In experiments on MoSe2 (P63/mmc), the density is 6.9 g/cm³ (2H) and the cohesive energy is 4.55 eV per atom (heats of formation). Calculations on 2H-MoSe2 (P63/mmc) with r²SCAN+rVV10 yield a volumetric mass density of 6.81 g cm⁻³, an E_hull (compound itself excluded from the hull) of -236 meV atom⁻¹ and an atomization energy per atom of 4.56 eV per atom.
As measured, Ca2Si (PbCl2 type, Pnma) has a density of 2.17 g/cm³. Calculations on Ca2Si (Fm-3m) with LAK yield a volumetric mass density of 1.97 g cm⁻³ and an E_hull (compound itself excluded from the hull) of -59 meV atom⁻¹.
In experiments on CuFeO2 (delafossite, R-3m), the density is 5.41 g/cm³ (natural mineral). Calculations on CuFeO2 (copper(I) ferrite) (#199) with r²SCAN+U yield a volumetric mass density of 4.16 g cm⁻³ and an E_hull (compound itself excluded from the hull) of 201 meV atom⁻¹.
With DFT (r2SCAN), we obtain for GeHf2O2 (#2) a volumetric mass density of 10.54 g cm⁻³, an E_hull (compound itself excluded from the hull) of 73 meV atom⁻¹, an atomization energy per atom of 6.94 eV per atom and a DOS(EF) of 0.13 per eV per atom.
With DFT (r2SCAN), we obtain for IrMoNiSi2 (#62) a volumetric mass density of 10.37 g cm⁻³, an E_hull (compound itself excluded from the hull) of 212 meV atom⁻¹, an atomization energy per atom of 5.74 eV per atom and a DOS(EF) of 0.51 per eV per atom.
With DFT (r2SCAN), we obtain for CuNbO4 (#11) a volumetric mass density of 4.80 g cm⁻³ and an atomization energy per atom of 5.39 eV per atom.
With DFT (r2SCAN), we obtain for BaNi3Ta5 (#129) a volumetric mass density of 12.01 g cm⁻³, an E_hull (compound itself excluded from the hull) of 234 meV atom⁻¹, an atomization energy per atom of 6.20 eV per atom and a DOS(EF) of 0.72 per eV per atom.
Calculations on CoFe2GeTe2 (R3m) with DFT (r2SCAN) yield a volumetric mass density of 6.73 g cm⁻³, an E_hull (compound itself excluded from the hull) of 48 meV atom⁻¹, an atomization energy per atom of 3.85 eV per atom and a DOS(EF) of 0.32 per eV per atom.
Calculations on Mg2O3Sr (#71) with DFT (r2SCAN) yield a volumetric mass density of 4.18 g cm⁻³, an E_hull (compound itself excluded from the hull) of 70 meV atom⁻¹ and an atomization energy per atom of 5.19 eV per atom.
With DFT (r2SCAN), we obtain for Ga9W (#123) a volumetric mass density of 6.75 g cm⁻³, an E_hull (compound itself excluded from the hull) of 219 meV atom⁻¹, an atomization energy per atom of 3.18 eV per atom and a DOS(EF) of 0.47 per eV per atom.
Calculations on ScB (scandium monoboride) (#156) with DFT (r2SCAN) yield a volumetric mass density of 3.26 g cm⁻³, an E_hull (compound itself excluded from the hull) of 250 meV atom⁻¹, an atomization energy per atom of 5.54 eV per atom and a DOS(EF) of 0.45 per eV per atom.
Calculations on Hf3N5Sc (#63) (NM calculation) with DFT (r2SCAN) yield a volumetric mass density of 9.99 g cm⁻³ and an atomization energy per atom of 7.15 eV per atom.
Calculations on NiSc2O4 (P4122) with r²SCAN+U yield a volumetric mass density of 4.32 g cm⁻³ and an E_hull (compound itself excluded from the hull) of 82 meV atom⁻¹.
With DFT (r2SCAN), we obtain for F4Ga4H4K9MnO14 (#21) a volumetric mass density of 2.89 g cm⁻³, an E_hull (compound itself excluded from the hull) of 63 meV atom⁻¹ and an atomization energy per atom of 4.03 eV per atom.
Calculations on C4LuMn4 (#87) with DFT (r2SCAN) yield a volumetric mass density of 7.75 g cm⁻³, an E_hull (compound itself excluded from the hull) of 89 meV atom⁻¹, an atomization energy per atom of 5.41 eV per atom and a DOS(EF) of 0.69 per eV per atom.
With r²SCAN+U, we obtain for CrO4Re (#12) a volumetric mass density of 8.13 g cm⁻³, an E_hull (compound itself excluded from the hull) of 0 meV atom⁻¹ and a DOS(EF) of 0.08 per eV per atom.